Computed values

[r2SCAN+rVV10] bare W(110), reaction Mo(CO)6 → Mo(CO)5* + CO* at a full inhibitor layer of benzenethiol (bound by PhSH → C6H5* + S* + ½ H2; 2.0 per nm²), 1.48 nm² cell: transition-state Bader charge of the reacting W atom = 0.21 e, transition-state Bader charge of the reacting Mo atom = 1.45 e, transition-state Bader charge of the reacting C atom = 0.67 e